[GGA-PBEsol] Ba2CuO3 (space group Immm), +3.6% biaxial strain in the (001) plane: reflectance at 589 nm = 15.02 %, refractive index n (λ = 589 nm) = 2.168, imaginary refractive index (589 nm) = 0.411, refractive index n (λ = 193 nm) = 2.186, imaginary refractive index (193 nm) = 0.817